Q: What does ωB97M-V//ωB97X-D3(BJ) give for the gas-phase ligand exchange Ru(CH3)Cp(CO)2 + SiH2Cl2 → RuCpCl(CO)2 + SiH2ClCH3 (remark: not checked against measurements; part of the path wasn't followed, so the barrier may be higher)?
A: The singlet TS enthalpy relative to isolated reactants (T = 298 K) is 124.9 kJ/mol.

Q: What does PBE0-D3(BJ) give for the gas-phase reaction MgH2 + H2O → MgH(OH) + H2 (remark: not checked against measurements; the reactants first form a complex; the barrier from the reactants' complex may be much higher)?
A: The one-step enthalpic barrier at 298 K, measured from the isolated reactants is -45.9 kJ/mol and the entropy of activation at 298 K and 1 bar (elementary step, from separated reactants) is -110 J/(mol K).

Task: estimate the PBE0-D3(BJ) result for the gas-phase reaction HfCp2Cl2 + HF → HfCp2FCl + HCl (remark: not checked against measurements; the barrier from the reactants' complex may be much higher).
Answer: one-step enthalpic barrier at 298 K, measured from the isolated reactants 19.0 kJ/mol and entropy of activation at 298 K and 1 bar (elementary step, from separated reactants) -154 J/(mol K)

Task: estimate the ωB97M-V//PBE0-D3(BJ) result for the gas-phase reaction Ir(MeCp)(chd) → IrH(chd) + cyclo[C(CH2)CHCHCHCH] (chd: 1,3-cyclohexadiene) (remark: this method missed its lab check on main-group barriers; the saddle lies below the separated products; a bond opens before this saddle, over an unknown barrier).
Answer: activation enthalpy of an individual reaction step at 298 K 213.6 kJ/mol

Q: What does CCSD(T)//PBE0-D3(BJ) give for the gas-phase reaction BMe2(NMe2) → BHMe2 + MeN=CH2 (remark: not checked against measurements)?
A: The single-step barrier height in enthalpy at 298 K is 246.7 kJ/mol.

Q: What does ωB97M-V//PBE0-D3(BJ) give for the gas-phase reaction Se(OiPr)2 → SeH(OiPr) + Me2CO (remark: not checked against measurements)?
A: The single-step barrier height in enthalpy at 298 K is 228.5 kJ/mol, the ΔG‡ (298 K, 1 bar), one step is 228 kJ/mol, the ΔG‡ (500 K, 1 bar), one step is 228 kJ/mol and the ΔG‡ (700 K, 1 bar), one step is 228 kJ/mol.

Q: What does PW6B95-D3(BJ)//ωB97X-D3(BJ) give for the gas-phase reaction Mo(CO)5 + SiH3NHSiH3 → MoH(N(SiH3)2)(CO)5 (second reactant: a molecular model of an imide bridge; surface modeled: silicon nitride) (remark: not checked against measurements)?
A: The singlet TS enthalpy relative to isolated reactants (T = 298 K) is 85.3 kJ/mol.

Task: estimate the CCSD(T)//PBE0-D3(BJ) result for the gas-phase reaction SeH(OtBu) → Se + tBuOH (remark: not checked against measurements; the products need a change of spin).
Answer: single-step barrier height in enthalpy at 298 K 159.7 kJ/mol